DFT results

formula	symmetry	functional	result
GeSbAsTe	R3m	vdW-DF3-opt2	enthalpy of formation -0.04 eV/atom
WICl₂	Fdd2	r²SCAN+U	mean atomic volume 30.8 A^3/atom